Simulation summary

- Zr$_{4}$Hf$_{2}$Sc in R$\bar{3}$m, (11$\bar{2}$0) facet, film 7.9 angstroms in thickness: PET-OMAD-S (machine-learned potential) surface energy 1.72 J/m²
- GaAg$_{2}$SrS$_{4}$ in I$\bar{4}$2m, (100) facet, film 13.5 angstroms in thickness: r²SCAN (remark: doubtful: the cells may differ in a second way, such as a distortion that only some of them made, so their differences needn't come from the stated change) surface energy 0.46 J/m²
- Au7Ag2In2 in C2/m, (110) surface, 18.6 Å film: HISS (remark: doubtful: it includes the strain energy of another functional's geometry) surface energy 0.89 J/m²
- Ag$_{2}$SrTe$_{2}$ in P$\bar{3}$m1, (10$\bar{1}$1) facet, film 3.5 angstroms in thickness: PET-OMat-S (machine-learned potential) surface energy 0.24 J/m²